compound, case, theory, remark, quadrupole coupling C_Q of ¹⁷O [MHz]
In₂O₃ with an amorphous structure, "O atom (bonded to 4 In; 3.28 Å from the defect) at interstitial H (charge +1; as a hydroxyl; nearest metals In at 2.4 Å, In at 2.4 Å, In at 2.5 Å, In at 2.7 Å and In at 3.5 Å)", LAK on r2SCAN geometries, such values missed their lab check; a learned potential made the glass; the structure isn't a minimum in HSE06, 1.91
amorphous InGaZnO_x (In/Ga/Zn molar ratio 1/4/1), "O atom (bonded to 2 In and 1 Ga at 1.89 to 2.16 Å), pristine, quenched model 4", LAK on r2SCAN geometries, such values missed their lab check; a learned potential made the glass, 4.68